First-principles data

Within ωB97M-V/SMD//B3LYP-D4, Si–Si bond cleavage in the silicon cluster model SiH₃-SiH₃ by HF in water (1 M etchant, 3 more waters treated explicitly, associative channel) (remark: this method missed its lab check; in ωB97M-V/SMD it lies below a neighboring minimum, so is no barrier from that side) is found to have a first transition-state Gibbs energy referenced to infinitely separated reactants (silicon–fluorine bond formation and 2 hydrogen transfers, 25 °C) of 84.7 kJ mol⁻¹.
Within PBE0-D3(BJ)/SMD//B3LYP-D4, the aqueous oxidation of the Ge-Si bond of GeHF2-SiH3 (a cluster model of SiGe) by HO2⁻ (3 further explicit waters, etchant at 1 mol/L, multistep oxidation) (remark: this method missed its lab check; no saddle was found, so a constrained structure stands in for it) is found to have a ΔG‡(TS1) vs. separated reactants (Ge–O formation, 25 °C) of 23.5 kJ mol⁻¹.
the aqueous cleavage of the Ge-O bond of GeH3-OH by HF2⁻ (3 further explicit waters, etchant at 1 mol/L, associative path) was studied in ωB97M-V/SMD//B3LYP-D4 (remark: this method missed its lab check; no saddle was found, so a constrained structure stands in for it), where its G(TS1) − G(separated reactants) for Ge–F bond formation with H transfer at 25 °C equals 55.9 kJ mol⁻¹ and its Gibbs free energy of TS2 (Ge–O bond cleavage) relative to the separated reactants at 25 °C equals 27.8 kJ mol⁻¹.
Ge–H bond oxidation in Ge(GeH₃)₂F-H (germanium cluster model) by aqueous H₂O₂ (stepwise oxidative pathway, 1 M etchant, 3 added explicit waters) was studied in ωB97M-V/C-PCM//B3LYP-D4 (remark: this method missed its lab check; in ωB97M-V/SMD it lies below a neighboring minimum, so is no barrier from that side), where its first transition-state Gibbs energy referenced to infinitely separated reactants (germanium–oxygen bond formation and 2 hydrogen transfers, 25 °C) equals 72.0 kJ mol⁻¹.
Within PBE0-D3(BJ)/SMD//B3LYP-D4, the Si–O bond-breaking reaction of water with SiF₃-OSi(OH)₃ (a cluster mimicking SiO₂) promoted by H₂PO₄⁻(aq) (1 M etchant, 3 more waters treated explicitly, associative channel) (remark: this method missed its lab check; the vibrations don't confirm a saddle) is found to have a ΔG‡(TS1) vs. separated reactants (Si–O formation, 25 °C) of 6.6 kJ mol⁻¹.
Within LC-ωPBE-D3(BJ)/SMD//B3LYP-D4, the aqueous cleavage of the Si-O bond of SiF2-O in the ring SiF2O(SiH2O)4 (a cluster model of SiO2) by F⁻ (1 M etchant, 3 more waters treated explicitly, associative channel) (remark: this method missed its lab check; in ωB97M-V/SMD it lies below a neighboring minimum, so is no barrier from that side) is found to have a ΔG‡(TS1) vs. separated reactants (Si–F formation, 25 °C) of 29.2 kJ mol⁻¹ and a TS4 Gibbs energy ΔG referenced to the separate reactants at 25 °C (Si–O bond rupture) of 28.0 kJ mol⁻¹.
Within r²SCAN-D4/SMD//B3LYP-D4, the aqueous cleavage of the Si-Ge bond of Si(GeH3)2(OH)-GeH3 (a cluster model of SiGe) by water (3 further explicit waters, in pure water, associative path) (remark: this method missed its lab check; in ωB97M-V/SMD it lies below a neighboring minimum, so is no barrier from that side) is found to have a G(TS1) − G(separated reactants) for Si–O bond formation with H transfer at 25 °C of 69.7 kJ mol⁻¹ and a relative Gibbs energy of TS4 (hydrogen transfer, 25 °C, separated reactants taken as zero) of 54.0 kJ mol⁻¹.
Within PBE0-D3(BJ)/SMD//B3LYP-D4, the aqueous cleavage of the Ge-O bond of Ge(OH)3-OSiH3 (a cluster model of SiGe's oxide) by acetic acid (1 M etchant, 3 more waters treated explicitly, associative channel) (remark: this method missed its lab check; in ωB97M-V/SMD it lies below a neighboring minimum, so is no barrier from that side) is found to have a G(TS1) − G(separated reactants) for Ge–O bond formation with H transfer at 25 °C of 32.1 kJ mol⁻¹.
the reaction of the Cl⁻ anion with Al(OH)₂(H₂O)–NHAl(OH)₂(H₂O) (model compound for AlN) that cleaves the Al–N linkage in water (3 extra explicit H2O, [etchant] = 1 M, incoming ligand coordinates to the metal first) was studied in PBE0-D3(BJ)/SMD//B3LYP-D4 (remark: this method missed its lab check; in ωB97M-V/SMD it lies below a neighboring minimum, so is no barrier from that side; includes the metal's uptake of water; the metal may hold too few waters; forms with a further bridge, which can be much lower, were left out), where its ΔG‡(TS1) vs. separated reactants (Al–Cl formation, 25 °C) equals 11.7 kJ mol⁻¹.
the aqueous cleavage of the Ge-Ge bond of Ge(GeH3)(SiH3)(OH)-GeH3 (a cluster model of SiGe) by F⁻ (3 further explicit waters, etchant at 1 mol/L, direct path with no adduct) was studied in LC-ωPBE-D3(BJ)/SMD//B3LYP-D4 (remark: this method missed its lab check; the vibrations don't confirm a saddle), where its Gibbs free energy of the first transition state (Ge-F bond formation and Ge-Ge bond cleavage) relative to the separated reactants at 25 °C equals 146.1 kJ mol⁻¹.
aqueous-phase scission of the gallium–arsenic bond in Ga(OH)₂(H₂O)-AsH₂ (a molecular model for GaAs) by the OH⁻ ion (with 6 extra water molecules treated explicitly, 1 mol L⁻¹ etchant, via hydrolysis) was studied in PBE0-D3(BJ)/SMD//B3LYP-D4 (remark: this method missed its lab check; no saddle was found, so a constrained structure stands in for it; includes the metal's uptake of water; the metal may hold too few waters), where its Gibbs energy of the first transition state relative to the separated reactants (Ga-As breaks, 25 °C) equals 16.5 kJ/mol.
the splitting of the silicon–bromine bond of SiH(SiH₃)₂–Br (a cluster mimicking silicon etched with a halogen) by HF₂⁻ in water (1 M etchant, 3 more waters treated explicitly, associative channel) was studied in PBE0-D3(BJ)/SMD//B3LYP-D4 (remark: this method missed its lab check; in ωB97M-V/SMD it lies below a neighboring minimum, so is no barrier from that side), where its G(TS1) − G(separated reactants) for Si–F bond formation with H transfer at 25 °C equals 25.3 kJ mol⁻¹.
the aqueous-phase oxidation by the HO₂⁻ anion of the Si-Si bond in SiF₂-Si on a silicon (100) surface modeled by an edge of a ten-atom silicon cage with H termination (stepwise oxidative pathway, 1 M etchant, 3 added explicit waters) was studied in LC-ωPBE-D3(BJ)/SMD//B3LYP-D4 (remark: this method missed its lab check; no saddle was found, so a constrained structure stands in for it), where its ΔG‡(TS1) vs. separated reactants (Si–O formation, 25 °C) equals 31.1 kJ mol⁻¹.
the aqueous cleavage of the Si-N bond of SiF3-N(SiH3)2 (a cluster model of silicon nitride) by water (helped by F⁻) (3 further explicit waters, etchant at 1 mol/L, associative path) was studied in LC-ωPBE-D3(BJ)/SMD//B3LYP-D4 (remark: this method missed its lab check; no saddle was found, so a constrained structure stands in for it; in ωB97M-V/SMD it lies below a neighboring minimum, so is no barrier from that side), where its ΔG‡(TS1) vs. separated reactants (Si–F formation, 25 °C) equals 28.6 kJ mol⁻¹.
the aqueous cleavage of the In-As bond of In(OH)2(H2O)-AsH2 (a cluster model of InAs) by H2SO4 (3 further explicit waters, etchant at 1 mol/L, its parts already together, a path on which the metal first binds the new group) was studied in r²SCAN-D4/SMD//B3LYP-D4 (remark: this method missed its lab check; a structure keeps a stray imaginary mode; includes the metal's uptake of water; the metal may hold too few waters), where its ΔG‡(TS1) vs. separated reactants (In–O formation, 25 °C) equals -55.2 kJ mol⁻¹.
Ge-H oxidation of GeF₃-H by HO₂⁻(aq) (stepwise oxidative pathway, 1 M etchant, 3 added explicit waters) was studied in ωB97M-V/C-PCM//B3LYP-D4 (remark: this method missed its lab check; no saddle was found, so a constrained structure stands in for it; in ωB97M-V/SMD it lies below a neighboring minimum, so is no barrier from that side), where its ΔG‡(TS1) vs. separated reactants (Ge–O formation, 25 °C) equals 24.6 kJ mol⁻¹.
the aqueous oxidation of the Si-Si bond of Si(AsH2)(SiH3)(OH)-SiH3 (a cluster model of silicon with arsenic) by H2O2 (stepwise oxidative pathway, 1 M etchant, 3 added explicit waters) was studied in ωB97M-V/C-PCM//B3LYP-D4 (remark: this method missed its lab check; in ωB97M-V/SMD it lies below a neighboring minimum, so is no barrier from that side), where its G(TS1) − G(separated reactants) for Si–O bond formation with H transfer at 25 °C equals 66.3 kJ mol⁻¹.
the aqueous cleavage of the Ge-Ge bond of Ge(GeH3)F2-GeH3 (a cluster model of germanium) by F⁻ (3 further explicit waters, etchant at 1 mol/L, associative path) was studied in ωB97M-V/SMD//B3LYP-D4 (remark: this method missed its lab check; no saddle was found, so a constrained structure stands in for it), where its ΔG‡(TS1) vs. separated reactants (Ge–F formation, 25 °C) equals 32.5 kJ mol⁻¹.
the H₃O⁺-promoted hydrolysis of the Si–N bond of the Si3N4 model cluster Si(NHSiH₃)₂(NH₂)-NHSiH₃ in water (1 M etchant, 3 more waters treated explicitly, associative channel) was studied in ωB97M-V/SMD//B3LYP-D4 (remark: this method missed its lab check; no saddle was found, so a constrained structure stands in for it), where its ΔG‡(TS1) vs. separated reactants (Si–O formation, 25 °C) equals 15.1 kJ mol⁻¹.
the oxidation of the Si–H bond in the SiGe cluster model SiH(GeH₃)F–H by HO₂⁻ in water (stepwise oxidative pathway, 1 M etchant, 3 added explicit waters) was studied in PBE0-D3(BJ)/SMD//B3LYP-D4 (remark: this method missed its lab check; no saddle was found, so a constrained structure stands in for it; in ωB97M-V/SMD it lies below a neighboring minimum, so is no barrier from that side), where its ΔG‡(TS1) vs. separated reactants (Si–O formation, 25 °C) equals 22.4 kJ mol⁻¹.
Within PBE0-D3(BJ)/SMD//B3LYP-D4, the wet-etch step in which aqueous HF cleaves the Si-H bond of SiGe (modeled as the cluster Si(GeH₃)₂(SiH₃)-H) (1 M etchant, 3 more waters treated explicitly, associative channel) (remark: this method missed its lab check; in ωB97M-V/SMD it lies below a neighboring minimum, so is no barrier from that side) is found to have a first transition-state Gibbs energy referenced to infinitely separated reactants (silicon–fluorine bond formation and 2 hydrogen transfers, 25 °C) of 79.2 kJ mol⁻¹.
the HF-promoted aqueous hydrolysis of the Si-Si bond of Si(OH)₃-SiH₃ (Si cluster model) (1 M etchant, 3 more waters treated explicitly, associative channel) was studied in DLPNO-CCSD(T)/CBS//B3LYP-D4 plus ωB97M-V/SMD solvation (remark: this method missed its lab check; in ωB97M-V/SMD it lies below a neighboring minimum, so is no barrier from that side), where its ΔG‡(TS1) vs. separated reactants (Si–O formation, 25 °C) equals 68.2 kJ mol⁻¹.
the Si–O bond-breaking reaction between H2O and the organosilicate low-k model compound Si(CH₃)₂(OH)-OSiH₃ in the aqueous phase (associative route in pure H₂O, 3 explicit waters in addition to the reactants) was studied in PBE0-D3(BJ)/SMD//B3LYP-D4 (remark: this method missed its lab check; in ωB97M-V/SMD it lies below a neighboring minimum, so is no barrier from that side), where its first transition-state Gibbs energy referenced to infinitely separated reactants (silicon–oxygen bond formation and 2 hydrogen transfers, 25 °C) equals 111.2 kJ mol⁻¹ and its free energy of the second transition state (Si–O bond breaking and 2 hydrogen transfers) with respect to the isolated reactants at 25 °C equals 124.1 kJ mol⁻¹.
Within PBE0-D3(BJ)/SMD//B3LYP-D4, wet-chemical Si-H bond oxidation by aqueous H₂O₂ in a Si(GeH₃)₃-H cluster representing SiGe (stepwise oxidative pathway, 1 M etchant, 3 added explicit waters) (remark: this method missed its lab check; in ωB97M-V/SMD it lies below a neighboring minimum, so is no barrier from that side) is found to have a first transition-state Gibbs energy referenced to infinitely separated reactants (silicon–oxygen bond formation and 2 hydrogen transfers, 25 °C) of 96.3 kJ mol⁻¹.
peracetic acid-mediated oxidation of the Ge–H bond of GeH(SiH₃)F-H (a molecular model of SiGe) in water (stepwise oxidative pathway, 1 M etchant, 3 added explicit waters) was studied in ωB97M-V/SMD//B3LYP-D4 (remark: this method missed its lab check; no saddle was found, so a constrained structure stands in for it), where its ΔG‡(TS1) vs. separated reactants (Ge–O formation, 25 °C) equals 23.0 kJ mol⁻¹.
the aqueous cleavage of the Si-O bond of SiF-O at a corner of the cage Si4O6, whose other corners bear H (a cluster model of SiO2) by F⁻ (1 M etchant, 3 more waters treated explicitly, associative channel) was studied in r²SCAN-D4/SMD//B3LYP-D4 (remark: this method missed its lab check; in ωB97M-V/SMD it lies below a neighboring minimum, so is no barrier from that side), where its ΔG‡(TS1) vs. separated reactants (Si–F formation, 25 °C) equals 32.8 kJ mol⁻¹.
Within PBE0-D3(BJ)/SMD//B3LYP-D4, the aqueous cleavage of the Si-O bond of Si(OH)3-OSiH3 (a cluster model of SiO2) by water (helped by NH4⁺) (3 further explicit waters, etchant at 1 mol/L, associative path) (remark: this method missed its lab check; in ωB97M-V/SMD it lies below a neighboring minimum, so is no barrier from that side) is found to have a G(TS1) − G(separated reactants) for Si–O bond formation with H transfer at 25 °C of 75.3 kJ mol⁻¹, a ΔG‡(TS2, H transfer) measured from the separated reactants at 25 °C of 81.7 kJ mol⁻¹ and a ΔG‡ for Si-O bond cleavage via TS3 measured from the separated reactants at 25 °C of 81.4 kJ mol⁻¹.
the aqueous cleavage of the Si-H bond of Si(OSiH3)3-H (a cluster model of silicon's native oxide) by water (helped by H3PO4) (1 M etchant, 3 more waters treated explicitly, associative channel) was studied in r²SCAN-D4/SMD//B3LYP-D4 (remark: this method missed its lab check; in ωB97M-V/SMD it lies below a neighboring minimum, so is no barrier from that side), where its ΔG‡(TS1) vs. separated reactants (Si–O formation, 25 °C) equals 70.1 kJ mol⁻¹.
Within LC-ωPBE-D3(BJ)/SMD//B3LYP-D4, aqueous Ge-Si oxidation by CH3CO3H (SiGe cluster model: Ge(OH)₂F-SiH₃) (stepwise oxidative pathway, 1 M etchant, 3 added explicit waters) (remark: this method missed its lab check; in ωB97M-V/SMD it lies below a neighboring minimum, so is no barrier from that side) is found to have a G(TS1) − G(separated reactants) for Ge–O bond formation with H transfer at 25 °C of 38.4 kJ mol⁻¹.
the aqueous cleavage of the Si-H bond of Si-H at a corner of a ten-atom cage cut from silicon and capped with H, as on a (111) face (a cluster model of silicon) by water (associative route in pure H₂O, 3 explicit waters in addition to the reactants) was studied in r²SCAN-D4/SMD//B3LYP-D4 (remark: this method missed its lab check; in ωB97M-V/SMD it lies below a neighboring minimum, so is no barrier from that side), where its first transition-state Gibbs energy referenced to infinitely separated reactants (silicon–oxygen bond formation and 2 hydrogen transfers, 25 °C) equals 101.4 kJ mol⁻¹.
Within ωB97M-V/C-PCM//B3LYP-D4, H₃PO₄-induced Si–O bond scission in Si(CH₃)₂F–OSiH₃ (low-k OSG cluster model) in water (1 M etchant, 3 more waters treated explicitly, associative channel) (remark: this method missed its lab check; in ωB97M-V/SMD it lies below a neighboring minimum, so is no barrier from that side) is found to have a ΔG‡(TS1) vs. separated reactants (Si–O formation, 25 °C) of 87.6 kJ mol⁻¹.
nucleophilic cleavage of the Si–Cl bond in Si(SiH₃)₃–Cl (a cluster model for Si following a halogen etch) by the F⁻ anion in aqueous media (1 further explicit water, etchant at 1 mol/L, associative path) was studied in LC-ωPBE-D3(BJ)/SMD//B3LYP-D4 (remark: this method missed its lab check; no saddle was found, so a constrained structure stands in for it; with so few waters the separated reactants lie too high, so the etchant seems too reactive), where its ΔG‡(TS1) vs. separated reactants (Si–F formation, 25 °C) equals 30.2 kJ mol⁻¹ and its Gibbs free energy of TS2 (Si–Cl bond cleavage) relative to the separated reactants at 25 °C equals -11.4 kJ mol⁻¹.